According to r²SCAN, Dy2Fe17C3 (space group R-3m) has a formation energy from the elements of -0.06 eV atom⁻¹.
According to r²SCAN, La4ZnSn3 (space group Pmm2) (remark: metallic, and in good metals electrons carry most of the heat) has a K/μ of 1.82, a speed of sound (longitudinal) of 3.85 km/s, a transverse sound velocity of 2.17 km/s, a mean sound velocity vm of 2.41 km/s, a Debye temp. of 228 K and a κL,min of 0.46 W m⁻¹ K⁻¹.